Computed values

hydroxylated h-La2O3(0001) with 10.0 OH nm⁻², O atom (in CHO2; bonded to C, and to 2 La of the surface; accepting an H bond from O) of the adsorbed product of the step OH* + HCOOH → O2CH* + H2O, coverage = 0.83/nm2
functional: r2SCAN ΔSCF on r2SCAN+rVV10 geometries
remark: its lab check passed, but had no case like this; one of several forms of this termination; the surface is metastable, as it has a lower form; the substrate's O line converged slowly; the product may have lower forms
O 1s BE shift from the substrate line (initial-state part only): 2.31 eV

fluorine-terminated m-HfO2(001) with a bridging F density of 7.6 nm⁻², O atom (bonded to Ru, and to Hf of the surface) of intact adsorbed RuO4, coverage = 0.95/nm2
functional: r2SCAN ΔSCF on r2SCAN+rVV10 geometries
remark: its lab check passed, but had no case like this; one of several forms of this termination; the surface is metastable, as it has a lower form
O 1s BE shift from the substrate line (initial-state part only): 2.33 eV

hydroxylated α-Al2O3(0001), with 15.3 bridging OH per nm², O atom (in C2CoO2; bonded to C; one of 2 alike) of the adsorbed product of the step O-H* + CoCp(CO)2 → O-Co(CO)2* + CpH, coverage 0.73 per nm²
functional: r2SCAN ΔSCF on r2SCAN+rVV10 geometries
remark: not checked against measurements; the product may have lower forms
initial-state part of the O 1s shift (relative to O bonded to C in gaseous CoCp(CO)2): -0.52 eV